Calculated properties

BiSbTe$_{3}$ [P2/m], point defect Nb$_{\mathrm{Sb}}$, chemically ordered alloy, elemental reservoirs (Δμ$_{i}$ = 0 for all species) / rev-vdW-DF2 with HSE06 band edges (remark: an unsure finite-size correction; not checked against measurements) / formation energy with Fermi level in mid gap: 0.31 eV / most stable charge with Fermi level in mid gap: 2 e
HfO2/SiO2 on Si0.75Ge0.25(001) strained to Si, Si dangling bond (backed by one Ge, one O and one Si) with Al in place of the Si (charge 0; 0.7 Å into the Si0.75Ge0.25 from the Si0.75Ge0.25/SiO2 interface at the channel's upper face; nearest its centre are Al at 0.0 Å, O at 1.7 Å and Si at 2.4 Å) in a stack / PBEsol on HSE06 geometries (remark: atoms' shifts narrowly missed their lab check; one small model of the interface; the alloy is an ordered stand-in) / initial-state O 1s binding-energy shift caused by the defect (one atom 1.7 Å from the defect's centre): -0.61 eV / initial-state Si 2p binding-energy shift caused by the defect (one atom 2.4 Å from the defect's centre): -0.19 eV / initial-state Ge 2p binding-energy shift caused by the defect (one atom 2.4 Å from the defect's centre): -0.08 eV / initial-state O 1s binding-energy shift caused by the defect (one atom 3.0 Å from the defect's centre): 0.35 eV / initial-state Si 2p binding-energy shift caused by the defect (one atom 3.1 Å from the defect's centre): -0.28 eV / initial-state O 1s binding-energy shift caused by the defect (one atom 3.4 Å from the defect's centre): 0.13 eV
dissociation of adsorbed N$_{2}$H$_{4}$ into 2 adsorbed NH$_{2}$ on Mo(321) at a Cp precoverage of 2.4 nm⁻², lateral cell area: 1.67 nm² / RPBE//rev-vdW-DF2 (remark: not checked against measurements; the layer rearranges into a lower form than its reference; the layer has a lower arrangement that the search missed) / reaction energy (each species adsorbed separately): -3.27 eV
diamond-cubic Ge, C$_{\mathrm{Ge}}$-H$_{\mathrm{i}}$ associate, at the measured lattice, charge 0, C3v symmetry, local vibrational mode: the highest of 4, mainly a stretch of C-H / r2SCAN / isotope shift of the harmonic wavenumber (D in place of the defect's H): -712.7 cm-1 / harmonic H/D wavenumber ratio (D in place of the defect's H): 1.362 / isotope shift of the harmonic wavenumber (¹³C in place of ¹²C at the defect's C): -7.9 cm-1
indium zinc oxide (amorphous, 1 In per 3 Zn), Zn atom (bonded to 4 O; 3.83 Å from the defect) at an O vacancy (charge +2; the missing O was bonded to 2 In and 2 Zn; nearest metals In at 2.4 Å, In at 2.5 Å, Zn at 2.5 Å, Zn at 2.9 Å and Zn at 2.9 Å) / r2SCAN (remark: such values missed their lab check; a learned potential made the glass) / quadrupole coupling C_Q of ⁶⁷Zn: 18.6 MHz / field-gradient asymmetry η: 0.24
3C-SiC [F$\bar{4}$3m], B$_{\mathrm{C}}$-B$_{\mathrm{Si}}$ associate, 3C polytype, charge +1, C3v symmetry, local vibrational mode: the highest of 2, degenerate, in a phonon gap / r2SCAN (remark: its lab check passed, but had no case like this; a nearby empty level may soften the modes too much; may depend on the cell's size and k-points) / harmonic wavenumber: 682 cm-1 / harmonic wavenumber (¹⁰B in place of ¹¹B at both of the defect's B): 688 cm-1
Ga$_{2}$O$_{3}$ with an amorphous structure, Ga atom (neighbours O at 1.89, 1.90 and 1.93 Å; nearest metal Ga at 2.99 Å; 2.29 Å from the defect) with the most spin in its sphere at an O vacancy holding one H (charge 0; as H on metal; the missing O was bonded to 4 Ga; nearest metals Ga at 1.7 Å, Ga at 2.2 Å, Ga at 2.2 Å, Ga at 2.3 Å and Ga at 3.4 Å) / LAK on r2SCAN geometries (remark: not checked against measurements; a learned potential made the glass; the isotropic part lacks core polarization; this form is never the stable one in HSE06) / isotropic ⁶⁹Ga hyperfine coupling: 5198 MHz / principal ⁶⁹Ga hyperfine value (smallest in size): 5120 MHz / principal ⁶⁹Ga hyperfine value (middle in size): 5123 MHz / principal ⁶⁹Ga hyperfine value (largest in size): 5350 MHz
single H adatom on the Nb(110) surface / transition-state theory on RPBE with r2SCAN+rVV10's prefactor (remark: the same calculation in r2SCAN+rVV10 missed its lab check on barriers) / rate per path of hopping in the easiest direction (25 °C): 9e+08 s⁻¹ / rate per path of hopping in the easiest direction (100 °C): 6.4e+09 s⁻¹ / rate per path of hopping in the easiest direction (250 °C): 6.2e+10 s⁻¹ / rate per path of hopping in the easiest direction (400 °C): 2.2e+11 s⁻¹
WC-type TaN, Va$_{\mathrm{Ta}}$-mediated Ni$_{\mathrm{Ta}}$ diffusion, path: the lowest for long-range travel within one plane / PBEsol (remark: a rival form or path lies close; a doubtful electronic state; not checked against measurements) / migration barrier at a hydrostatic volume change of -1.5%: 2.994 eV / migration barrier at a hydrostatic volume change of +1.5%: 2.906 eV / migration barrier at -2% biaxial strain in the (001) plane: 3.275 eV / migration barrier at +2% biaxial strain in the (001) plane: 2.512 eV / migration barrier at -1% strain under uniaxial stress along [100] in the most favourable orientation: 2.933 eV / migration barrier at +1% strain under uniaxial stress along [100] in the most favourable orientation: 2.851 eV
α-Al$_{2}$O$_{3}$ [R$\bar{3}$c], C$_{\mathrm{O}}$-Ge$_{\mathrm{Al}}$ associate, charge +1, spin 1, about C1 symmetry, nucleus: Al with 5 O at 1.79 to 1.99 Å and 1 C at 2.19 Å, 2.19 Å from the atom with the most spin / DD-PBE0 on HSE06 geometries (remark: the sign means little, as η is near 1) / quadrupole coupling eQVzz/h of ²⁷Al: 4.07 MHz
(2×1) Si$_{0.5}$Ge$_{0.5}$(100) with one hydrogen atom chemisorbed on each atom of the surface dimers, etch step (*Ge)(*Si)(*SiH)GeF + HF(g) + H2O(g) → (*Ge)(*SiH)GeF2 + *SiH + H2O(g) (HF breaking the Ge-Si back bond, with H2O as the proton's relay), Ge site, starting neighbours F 1.77 Å, Si 2.40 Å, Si 2.47 Å, Ge 2.44 Å, the 2.40 Å bond breaks, 1.22 nm² surface cell / r2SCAN+rVV10 (remark: this method missed its lab check on barriers; one random arrangement of the alloy) / activation barrier (from the adsorbed state): 1.74 eV / transition-state energy (relative to the separated reactants): 0.66 eV / reverse barrier (from the adsorbed products): 1.29 eV
amorphous In-Ga-Zn oxide (In:Ga:Zn = 2:3:1), O atom (bonded to 2 In, 1 Ga and 1 Zn; 3.36 Å from the defect) at interstitial H (charge -1; as a hydroxyl; nearest metals In at 2.6 Å, Ga at 2.6 Å, In at 2.7 Å, Ga at 2.8 Å and In at 2.8 Å) / HSE06 on r2SCAN geometries (remark: such values missed their lab check; a learned potential made the glass; metals trap two of the electrons, and in HSE06 such forms are almost never as stable as charge +1; includes a lasting rearrangement of the glass) / quadrupole coupling C_Q of ¹⁷O: -4.99 MHz
Pt [Fm$\bar{3}$m], [111] tensile deformation with full transverse and shear relaxation / PBEsol (remark: not checked against measurements; sensitive to the electronic smearing; in r2SCAN an instability sets in before the peak) / engineering tensile strain at the peak stress: 22.5 %
aqueous cleavage of the Si-O bond of Si(OH)-O at a corner of the cube Si8O12, whose other corners bear H (a cluster model of SiO2) by F⁻, microsolvated by 3 extra waters, 1 mol/L etchant, associative route / ωB97M-V/SMD//B3LYP-D4 (remark: this method missed its lab check) / Gibbs energy barrier at 25 °C (largest rise from the reactants or any minimum reached first): 61.9 kJ/mol / log10 of the Eyring rate per bond in s⁻¹ (25 °C, 1 mol/L of etchant): 1.9 / log10 of the second-order Eyring rate constant per bond in L mol⁻¹ s⁻¹ (25 °C, dilute limit): 1.9
polar orthorhombic (Pca21) Hf$_{0.5}$Zr$_{0.5}$O$_{2}$ with Ba on 6.25% of the cation sites and W on 6.25% of the cation sites, fully relaxed, one Hf$_{14}$Zr$_{14}$Ba$_{2}$W$_{2}$O$_{64}$ special quasirandom structure (SQS), single-domain, x_1 along the long axis and x_3 along P, with P referenced to fluorite / LDA (remark: not checked against measurements) / elastic constant C11: 335 GPa / elastic constant C22: 363 GPa / elastic constant C33: 340 GPa / elastic constant C23: 139 GPa / elastic constant C13: 118 GPa / elastic constant C12: 147 GPa
intermediate formed during F⁻-induced Ta–O scission of the Ta$_{2}$O$_{5}$ model cluster TaO(OH)$_{2}$-OTaO(OH)$_{2}$ in water, 2 further explicit waters, etchant at 1 mol/L, a path on which the metal first binds the new group; at this point: with the bond whole and a new group other than water on the metal / ωB97M-V/SMD//B3LYP-D4 / Ta-O Wiberg bond order (bond to the leaving group): 0.85 / intrinsic atomic orbital charge on the central Ta: 1.92 e / intrinsic atomic orbital charge on the leaving O: -0.85 e / Ta-F Wiberg bond order (new bond): 0.59
solution-phase equilibrium [Co(SO$_{4}$)(H$_{2}$O)$_{5}$]⁺ ⇄ [Co(SO$_{4}$)(OH)(H$_{2}$O)$_{4}$] + H⁺ (solvent: water), ligand, in any protonation state: sulfate / PBE0-D3(BJ)/SMD//B3LYP-D4 with no outer waters and a literature proton hydration energy (remark: the same calculation in ωB97M-V/SMD missed its lab check; the method's mean absolute error on like measurements is 4.1 log units) / pKa at 25 °C: 0.0
dried amorphous SiO2, with strained, exposed Si and 1.4 free OH per nm², C atom (bonded to 2 H and 2 C; C-C 1.51 to 1.52 Å) of intact adsorbed (benzene)(1,3-cyclohexadiene)ruthenium, coverage 0.69 per nm² / HSE06 ΔSCF on r2SCAN+rVV10 geometries (remark: not checked against measurements; one small patch, and a learned potential made the glass; the surface is metastable, as it has a lower form) / core-level C 1s binding-energy shift (relative to C bonded to 2 H and 2 C in gaseous Ru(C6H6)(chd)): 1.68 eV
amorphous-phase CaMgSi$_{2}$O$_{6}$, one He atom, at one cell's bottleneck, in a ring of 1 Ca, 2 Mg, 3 Si and 6 O atoms, centred 1.65 Å from the nearest atom of the undisturbed glass, closest contact He to Ca 2.12 Å / PBE0-D3(BJ) on r2SCAN+rVV10 geometries (remark: not checked against measurements; a learned potential made the glass; bonds of the glass change) / barrier to permeation (highest point of the easiest path through the glass, relative to the free gas): 0.83 eV / barrier to diffusion (highest point of the easiest path through the glass, relative to the lowest site): 0.82 eV
hydrogen-free diamond(100) (2×1) symmetric-dimer surface, Cl atom (in Cl3Si; bonded to Si; one of 3 alike) of reacted SiCl4 (split into Cl3Si (on C) and Cl (on C)), coverage 0.99 × 10¹⁴ cm⁻² / r2SCAN on r2SCAN+rVV10 geometries (remark: other products may be lower) / Bader charge of Cl (ground state): -0.72 e / Bader charge of Cl (with the core hole, counting its charge): 0.00 e / adsorbate's gain of Bader electrons with the core hole (which overstates the charge transfer): 0.21 / range of the initial-state Cl 2p3/2 shifts over the like atoms (highest less lowest): 0.21 eV
reaction cyclo[CCCHCHCHCH]* → cyclo[CCCCHCHCH]* + H* on Si-terminated tetragonal WSi2(112) precovered with 14.5 Si per nm², lateral cell area: 1.24 nm² / optB88-vdW//rev-vdW-DF2 (remark: the same calculation in rev-vdW-DF2 missed its lab check on clean surfaces' barriers; the surface itself rearranges; the layer rearranges into a lower form than its reference; the barrier may be far too high, as the path may not begin at the reactant's lowest pose; the search may have missed a lower arrangement of the layer) / reverse activation barrier from the separately adsorbed products: 2.11 eV
HCOOH adsorbed at the a-HfO$_{2}$ surface with an F density of 6.7 per nm², undissociated, 0.84 molecules/nm² / ωB97M-V//r2SCAN+rVV10 (remark: not checked against measurements; one small patch, and a learned potential made the glass; the surface is metastable, as it has a lower form; at best metastable, as a reacted form is lower in r2SCAN+rVV10; a bond of the surface opens) / adsorption energy (negative if bound): -1.51 eV
ordered Ga$_{0.25}$Al$_{0.75}$P [P$\bar{4}$3m], point defect Mo$_{\mathrm{i}}$, ordered alloy / r2SCAN with HSE06 band edges (remark: a lower state may be missing; such peaks were too low in GaN) / emission peak if radiative (hole capture at charge 0): 0.98 eV
a-SiOC (9 at.% C, H-free, Si$_{42}$C$_{10}$O$_{64}$ supercell), reaction Si-O + HBr → Si-Br + H-O of one molecule with one Si-O bond, mean of representative bonds, n = 3 / PBE0-D3(BJ) on r2SCAN+rVV10 geometries (remark: barely checked against measurements; the glass is a bond-switching model; probably about 0.2 eV too low, to judge by coupled cluster on molecules; at some sites the attacked bond doesn't fully break) / transition-state energy (relative to the free gas and the empty glass): 1.76 eV / activation barrier (from the molecule's lowest state beside the bond): 2.25 eV